First-principles data

## bare Al(111), ordered monolayer of the thiol C11H24S (R-SH → RS* + ½ H2, R = undecyl), 4.15 molecules per nm², 2 per cell
rev-vdW-DF2 results
remark: not checked against measurements; a thicker slab binds a little more weakly
reaction energy per molecule (from the uncoated surface and the gas, negative if favourable): -2.07 eV
reaction energy per area (from the uncoated surface and the gas, negative if favourable): -8.6 eV/nm²